compound  space group  system  functional  remark  result
β-Si3N4  -  point defect Y_Si, total magnetization (μB): 1 for q = -2, 0 for q = -3, metastable minimum for q = -2  HSE06  one charge is never the lowest (negative U)  charge-state transition level (−2/−3) referenced to the VBM 4.98 eV; charge-state transition level (−2/−3) under the CBM 0.78 eV
amorphous In-Ga mixed oxide with a molar In-to-Ga ratio of 1:1  -  In atom (bonded to 5 O; to 6 O without the defect; 2.39 Å from the defect) at an O vacancy holding two H (charge +2; as one H on metal and a hydroxyl; the missing O was bonded to 1 In and 2 Ga; nearest metals Ga at 1.8 Å, Ga at 1.9 Å, In at 2.4 Å, Ga at 3.4 Å and In at 3.8 Å)  r²SCAN  such values missed their lab check, which had only other elements; a learned potential made the glass  nuclear quadrupole interaction constant C_Q(¹¹⁵In) 291 MHz; electric field gradient asymmetry parameter 0.39
C2H2(ads) → 2 CH(ads) on CoSi2(111) with Si termination  -  -  rev-vdW-DF2  the saddle has no imaginary mode on a rigid slab  carbon–carbon distance in the transition structure (bond being broken) 2.70 Å; net Bader charge of the adsorbate at the transition state -2.49 e; ΔE_ZPE‡ for the forward reaction -0.12 eV
TiCl4 adsorbed at the bare (001) face of β-Mo2N  -  non-dissociative adsorption, θ = 0.69 nm⁻²  vdW-DF2  the surface is metastable, as it has a lower form  length of the shortest adsorbate-to-surface Ti-Mo bond 2.93 Å
amorphous HfO2 surface with an F coverage of 6.7 nm⁻²  -  ligand transfer F* + Si(CH3)3(NMe2) → NMe2* + SiF(CH3)3, which hands NMe2 to a top Hf atom (originally bonded to 5 F and 1 O), 1.19 nm^2 surface supercell  ωB97M-V//r²SCAN+rVV10  not checked against measurements; one patch of a glass that a learned potential made; the surface is metastable, as it has a lower form  reactant adsorption energy before reaction (negative means binding) -1.26 eV; ΔE from separated reactants to adsorbed products, prior to desorption -0.51 eV; overall reaction energy for the lowest-energy surface structure found, separated reactants to separated products -0.33 eV
Al3Sc  Pm-3m, No. 221  point defect F_i  r²SCAN  not checked against measurements  ΔE_f relative to the most stable F site (Al-rich limit set by E_f = 0 for a native defect) 0.91 eV; ΔE_f relative to the most stable F site (Sc-rich limit set by E_f = 0 for a native defect) 0.42 eV; relative formation energy of F (most stable site = 0) at chemical potentials midway between the two limits 0.00 eV
non-crystalline InGaZnO4 carrying 6.9 OH per nm² of surface  -  O atom (in HOZn; bonded to H and Zn, and to Zn of the surface) of the adsorbed product of the step O-ZnEt* + H2O → O-Zn(OH)* + C2H6 (earlier: ZnEt2 binds at O-H and loses Et as C2H6), 0.86 nm⁻² coverage  HSE06 ΔSCF on r²SCAN+rVV10 geometries  not checked against measurements; one small patch, and a learned potential made the glass; the surface is metastable, as it has a lower form; the product may have lower forms  O 1s chemical shift referenced to the oxygen atom bonded to 2 H in the free H2O molecule -3.20 eV
OsSi  Pm-3m, No. 221  Os randomly substituted for Si, Si-site fraction 12%, overall site fraction 6.1/100  PBEsol  run without spin, though such a defect may be magnetic  g(E_F), electronic density of states per atom at the Fermi level 0.33 states/(eV atom)
glassy Hf2Si2O5N2  -  reaction Si-N + NH3 → Si-NH2 + H-N of one molecule with one Si-N bond, at one 1.78 Å bond picked for a low transition state and for a low product, with the attacked Si bonded to 3 O and 1 N, and the leaving N to 3 Si at angles of 116° and 120° to the bond  r²SCAN+rVV10  a learned potential made the glass  theoretical band gap at Γ of the host cell before the molecule is added 3.23 eV; theoretical E_g(Γ) of the cell in the reactant complex 3.26 eV; theoretical transition-state band gap at Γ 3.23 eV; theoretical Γ-point band gap of the product supercell 3.33 eV
ZrCl4 on the Si(100)-(2×1):F surface, one F on every dimer atom  -  coverage 0.85 per nm², reacted: split into ZrFCl3 (with F from the surface, on F) and Cl (on Si), 1 Zr-Cl bond opened  r²SCAN+rVV10  not checked against measurements; other products may be lower  adsorption energy with surface reaction, referenced to the gas-phase molecule (exothermic negative) -0.87 eV
rutile GeO2  -  point defect Sb_Ge, charge +1, atom: Ge with 6 O at 1.85 to 1.91 Å, 2.9 Å from the defect  r²SCAN  -  net Bader charge on Ge in the ground state 2.59 e; shift in the QTAIM atomic charge of Ge from its value in the defect-free crystal 0.01 e
amorphous mixed oxide of indium, gallium and zinc in the atomic proportions 2:3:1  -  H atom (neighbours Ga at 1.63 Å (which has 4 O), Zn at 1.70 Å (3 O); nearest O at 2.51 and 2.57 Å) at an O vacancy holding two H (charge 0; as two H on metals; the missing O was bonded to 1 In and 2 Ga; nearest metals Ga at 1.8 Å, In at 2.1 Å, Ga at 2.5 Å, Zn at 3.3 Å and Ga at 3.4 Å)  r²SCAN  such values missed their lab check, which had only other elements; a learned potential made the glass  ²H quadrupolar coupling constant (C_Q) 0.090 MHz; electric field gradient asymmetry parameter 0.09
PtAl2  Fm-3m, No. 225  bound O–vacancy pair, with the vacancy on the Pt site,, O adjacent to 3 Al  r²SCAN  -  shortest O-Al interatomic distance 1.86 Å; off-centre distance of oxygen from the closest ideal platinum site (vacated) 1.08 Å
CH3CHI(ads) → CH3CH(ads) + I(ads) on the Cu(111) surface  -  -  harmonic transition-state theory on r²SCAN+rVV10//rev-vdW-DF2  the same calculation in rev-vdW-DF2 missed its lab check on barriers  base-10 logarithm of the forward reaction rate constant in s⁻¹ at 200 °C 12.4; base-10 logarithm of the forward reaction rate constant in s⁻¹ at 300 °C 12.5; base-10 logarithm of the forward reaction rate constant in s⁻¹ at 400 °C 12.5; log10 of the reverse rate constant in s⁻¹ at 300 °C, per site at unit coverages 3.7
clean W(110)  -  butanethiol adsorbed, simulation cell cross-section 1.13 nm²  transition-state theory on rev-vdW-DF2//r²SCAN+rVV10  this method missed its lab check on desorption  activation energy of non-dissociative desorption at 250 °C (Arrhenius) 1.79 eV; common logarithm of k_des in s⁻¹ for the molecularly adsorbed species leaving intact at 150 °C -3.0; common logarithm of k_des in s⁻¹ for the molecularly adsorbed species leaving intact at 250 °C 1.1; common logarithm of k_des in s⁻¹ for the molecularly adsorbed species leaving intact at 350 °C 3.8; common logarithm of k_des in s⁻¹ for the molecularly adsorbed species leaving intact at 450 °C 5.8
P at the coincidence interface of Ir(111) with Ti-terminated TiN(111)  -  one solute atom per 1.02 nm², matched at 16:13 surface cells, rotated by 13.9°, TiN strained by 0.8% and 0.8%  PBEsol  the same calculation in r2SCAN missed its lab check; an idealized interface, with no sites tried inside the TiN; the conductor would break within itself first  Rice-Wang change in cleavage work per impurity atom (negative when embrittling), impurity left on the TiN side of the cleaved interface -2.12 eV
β-Ga2O3  C2/m, No. 12  point defect v_O, charge +2, on the Ga site with 4 O at 1.84 to 1.87 Å and the O site with 4 Ga at 1.87 to 2.08 Å, atom: O with 4 Ga at 1.89 to 2.06 Å, 2.1 Å from the defect  HSE06 ΔSCF on r²SCAN geometries  such values missed their lab check  O 1s binding energy shift with respect to the corresponding site in the pristine bulk 1.17 eV; O 1s binding energy minus its site-averaged value in the defect-free lattice 0.94 eV
amorphous In-Ga-Zn oxide (In:Ga:Zn = 2:1:3)  -  In atom (bonded to 5 O; 3.86 Å from the defect) at an O vacancy (charge 0; the missing O was bonded to 1 In, 2 Ga and 1 Zn; nearest metals Ga at 1.5 Å, In at 1.9 Å, Zn at 2.0 Å, Ga at 2.4 Å and In at 3.2 Å)  r²SCAN  such values missed their lab check, which had only other elements; a learned potential made the glass  nuclear quadrupole interaction constant C_Q(¹¹⁵In) 236 MHz; electric field gradient asymmetry parameter 0.57
amorphous mixed oxide of indium, gallium and zinc in the atomic proportions 3:1:2  -  Ga atom (bonded to 4 O; 2.82 Å from the defect) at interstitial H (charge +1; as a hydroxyl; nearest metals In at 2.6 Å, In at 2.7 Å, In at 2.8 Å, Ga at 2.8 Å and In at 2.9 Å)  r²SCAN  not checked against measurements; a learned potential made the glass; without the cell's charged background, about 0.2 eV higher per unit of positive charge; with the core hole its sign may differ  Ga 1s BE shift (initial state only) vs. mean Ga BE of the defect-free film -0.04 eV; Ga 1s binding energy shift without final-state effects, relative to the same atom in the absence of the defect 0.21 eV
splitting of SiH2N(CH3)2* into N(CH3)2* and SiH2* on the scandium/silicon-terminated (010) face of ScSi (c the shortest axis, b the longest)  -  -  optB88-vdW//rev-vdW-DF2  not checked against measurements; the program warned about an electronic state  energy change of the surface reaction, each species adsorbed on its own -0.11 eV
bond scission in TiCl3* yielding TiCl2* + Cl* on TiSi2(111) (Strukturbericht C54, Si-terminated, 13.2 preadsorbed Si* per nm²)  -  cell cross-section 1.36 nm^2  harmonic transition-state theory on optB88-vdW//rev-vdW-DF2  the same calculation in rev-vdW-DF2 missed its lab check on clean surfaces' barriers; the search may have missed a lower arrangement of the layer  base-10 logarithm of the forward reaction rate constant in s⁻¹ at 200 °C 4.9; base-10 logarithm of the forward reaction rate constant in s⁻¹ at 300 °C 6.1; base-10 logarithm of the forward reaction rate constant in s⁻¹ at 400 °C 7.0
Si vacancy close to the Si(001)/SiO2 interface in model no. 3  -  2.0 Å from interface 2 into the Si, bonded to 4 Si atoms  HISS  one site in one model; the defect moves or rebonds away from this site; includes a wider rearrangement of the stack; not converged with the cell's size; the same calculation in HSE06 missed its lab check  spacing of the (q/q−1) and (q+1/q) charge transition levels, U_eff = ε(q/q−1) − ε(q+1/q), at q = 0 3.19 eV; spacing of the (q/q−1) and (q+1/q) charge transition levels, U_eff = ε(q/q−1) − ε(q+1/q), at q = -1 0.05 eV
AlN(0001), with NH2 on three in four of the top Al atoms and NH3 on the rest  -  acetic acid adsorbed, 1.00 nm² cell, gas at 10 Pa  transition-state theory on rev-vdW-DF2//r²SCAN+rVV10  not checked against measurements; the polar slab has an unscreened field  log10 of the equilibrium fractional coverage of the molecular (non-dissociated) precursor state at 250 °C, ignoring its reactions -7.6
B-doped silica glass with B/Si = 4/15 (simulated as Si30B8O72)  -  reaction Si-O + H2O → Si-OH + H-O of one molecule with one Si-O bond, single site picked for low TS energy, d(Si–O) = 1.62 Å, attacked Si coordination 4 O, leaving O coordination 2 Si, ∠Si–O–Si = 149°, results at the TS  r²SCAN+rVV10  the glass is a bond-switching model  Bader atomic charge Q of the attacked silicon centre 3.27 e; net atomic charge of the leaving O from Bader analysis -1.55 e; net Bader charge on the reacting molecule's O -1.39 e; AIM charge on the hydrogen atom being transferred 0.66 e
the aqueous oxidation of the Ge-Si bond of GeH2(SiH3)-SiH3 (a cluster model of SiGe) by HOCl  -  3 further explicit waters, etchant at 1 mol/L, one-step oxidation  LC-ωPBE-D3(BJ)/SMD//B3LYP-D4  this method missed its lab check; the change with temperature is unreliable; ωB97M-V's barriers for Ge and SiGe are far above those from measured etch rates  log10 of the Eyring rate constant per bond (s⁻¹) at 80 °C and 1 M etchant -6.1
the reaction hfac* + NH3* → Hhfac* + NH2* on Ru(0001)  -  Hhfac: hexafluoroacetylacetone (enol), hfac: hexafluoroacetylacetonate  optB88-vdW//rev-vdW-DF2  not checked against measurements  energy change of the surface reaction, each species adsorbed on its own 0.31 eV
dangling bond of Ge3≡Ge• type near the Ge(001)/GeO2 interface (model 2)  -  2.3 Å into the Ge from interface 1, total charge 0, reaction: Ge• + H2 → Ge-H + H  r²SCAN + transition-state theory with a kT/h prefactor  one path at one site in one model; the released atom ends up bonded, not free; not checked against measurements  log10(k_f/s⁻¹) with zero-point energy correction at 125 °C 0.3; log10(k_f/s⁻¹) with zero-point energy correction at 400 °C 5.7
oxygen vacancy with incorporated nitrogen near the interface between amorphous HfO2 and the amorphous In2O3 beneath it  -  2.4 Å deep in a-In2O3, measured from interface 1  HISS  one site in one model; a lower structure may be missing; includes a wider rearrangement of the stack; not checked against measurements  binding energy of N relative to a free N atom (positive if bound), charge state +2 before and after binding 1.63 eV; nitrogen binding energy (positive when bound, relative to the free atom) for E_F at the top of the valence band of amorphous In2O3 6.29 eV; energy released on binding a free N atom, with the Fermi level at mid-gap of amorphous In2O3 3.33 eV; binding energy of N relative to a free N atom (positive if bound), Fermi level at the CBM of amorphous In2O3 2.51 eV
B2H6 on the bare InP(110) surface  -  non-dissociative adsorption, θ = 0.68 nm⁻²  r²SCAN+rVV10  -  distortion energy of the surface on adsorption 0.02 eV; adsorbate preparation energy 0.02 eV; ΔE_int of the deformed adsorbate and slab -0.42 eV; nonlocal dispersion contribution to the adsorption energy -0.19 eV
gaseous Rh(hfac)(C2H4)2  -  hfac: hexafluoroacetylacetonato  ωB97M-V//PBE0-D3(BJ)  -  ground-state spin multiplicity (2S+1) 1
the gas-phase dissociative ionization e⁻ + SbFBr2 → SbFBr⁺ + Br + 2 e⁻  -  -  CCSD(T)//ωB97X-D3(BJ)  not checked against measurements  E_th (thermochemical, 0 K) 11.14 eV
the gas-phase ion-pair formation e⁻ + SiEtCl → SiCl⁻ + C2H5⁺ + e⁻  -  -  ωB97M-V//ωB97X-D3(BJ)  not checked against measurements  E_th (thermochemical, 0 K) 9.90 eV